{"compound": "Mn7Fe2O6", "space_group": "C2/m", "system": "on the lattice of Mn7Ga2O6", "method": "PBEsol", "density of states N(E) averaged over approximately EF ± 0.4 eV [states/eV per atom]": 0.668, "spin polarisation near the Fermi level [%]": 33.21, "largest on-site spin moment [μ_B]": 3.110}